With r²SCAN+D3(BJ)-ATM, we obtain for Mg4ZnHgO6 (C2/m) (remark: doubtful: the cell and its end members may not have kept one structure) an enthalpy of mixing ΔH$_{mix}$ from the C2/m end members Mg$_{5}$HgO$_{6}$ and Zn$_{5}$HgO$_{6}$ of -3.183 meV atom⁻¹. With r²SCAN+D3(BJ)-ATM, we obtain for Mg$_{2}$Zn$_{3}$HgO$_{6}$ (magnesium zinc mercury oxide) (C2) (remark: doubtful: the cell and its end members may not have kept one structure) an enthalpy of mixing ΔH$_{mix}$ from the C2/m end members Mg$_{5}$HgO$_{6}$ and Zn$_{5}$HgO$_{6}$ of -2.781 meV atom⁻¹.